{"formula": "ordered Ba₀.₇₅Ca₀.₂₅S", "sg": "P4/mmm", "xc": "DFT-r2SCAN", "lowest zone-center optical phonon frequency (negative if imaginary) [cm⁻¹]": 35.33, "⟨ε_∞⟩": 4.436, "orientationally averaged refractive index in the long-wavelength limit": 2.106, "signed birefringence (n_ε − n_ω)": 0.002}
{"formula": "aluminum sulfide", "sg": "C2/m", "case": "at the lattice parameters of Ga₂S₃", "xc": "HSE06+D3(BJ)", "lowest zone-center optical phonon frequency (negative if imaginary) [cm⁻¹]": 65.36}
{"formula": "MnGe", "sg": "P6/mmm", "case": "on the lattice of MnSn", "xc": "HISS", "lowest zone-center optical phonon frequency (negative if imaginary) [cm⁻¹]": 51.52}
{"formula": "Hf2 S5 Se1 Ti1", "sg": "Cm", "case": "uniaxial strain ∥ [100]: +3%", "xc": "PET-OMAD-S+D3(BJ) (machine-learned potential)", "lowest zone-center optical phonon frequency (negative if imaginary) [cm⁻¹]": 57.16}
{"formula": "Co2 Cu1 Ta2 V1", "sg": "C2/m", "xc": "HSEsol", "lowest zone-center optical phonon frequency (negative if imaginary) [cm⁻¹]": 74.68}
{"formula": "Bi1 S1 Sb1 Se1 Te1", "sg": "Cm", "case": "(100)-plane biaxial strain: +2%, cell clamped out of plane", "xc": "PET-OMat-S+D3(BJ) (machine-learned potential)", "lowest zone-center optical phonon frequency (negative if imaginary) [cm⁻¹]": 37.30}
{"formula": "AlB2N3", "sg": "Imm2", "xc": "DFT-r2SCAN", "lowest zone-center optical phonon frequency (negative if imaginary) [cm⁻¹]": 367.7, "average lattice thermal conductivity at 300 K [W m⁻¹ K⁻¹]": 145.3, "directionally averaged lattice thermal conductivity at 300 K without isotope scattering [W m⁻¹ K⁻¹]": 154.6}
{"formula": "potassium fluoroselenite", "sg": "P2₁/m", "case": "uniaxial strain ∥ [100]: +0.8%", "xc": "DFT-r2SCAN", "lowest zone-center optical phonon frequency (negative if imaginary) [cm⁻¹]": 47.64}